DFT results

In2GaYN4 [Pm], uniaxial [001] strain of +1% by DFT (r2SCAN) -> cell volume per atom 15.1 Å³/atom
GeSi2 [Imm2], under an applied pressure of 0.5 GPa by DFT-PBEsol (remark: without LO-TO splitting) -> highest phonon wavenumber at q = 0 (without LO–TO splitting) 482 1/cm
ordered Si0.5Sn0.5 [C2/c], biaxial ε∥ = -0.5%, (001) plane by GFN1-xTB (tight binding) (remark: without LO-TO splitting) -> highest phonon wavenumber at q = 0 (without LO–TO splitting) 521 1/cm
GeSi2O6 [C2], biaxial ε∥ = -1.5%, (100) plane by DFT-PBE -> distance from Si to its farthest first-shell neighbor 1.646 Å, strain along the (100) plane normal 0.940 %